First-principles data

Q: What does MS2 give for a neutral titanium antisite on the hafnium site (Ti(Hf)) in orthorhombic ordered Hf0.5Ti0.5O2 in Pmc21 (24-atom supercell, referenced to the pure elements) (remark: doubtful: it includes the strain energy of another functional's geometry)?
A: The formation enthalpy is 0.56 eV.

Q: What does PET-OMat-S (machine-learned potential) give for the neutral nitrogen vacancy (Vac(N)) (next to 3 Nb and 3 Ta) in trigonal TaNbVN3 in P3m1 (24-atom supercell, referenced to the pure elements)?
A: The formation enthalpy is 3.78 eV.